Compound & Space group & Theory & Volume per atom [Å3/atom] \\
\hline
calcium bismuth telluride CaBi$_{2}$Te$_{4}$ & R-3m & HSE & 35.9 \\
Sr$_{3}$Cu$_{2}$In$_{3}$ intermetallic & Cmcm & r²SCAN & 27.9 \\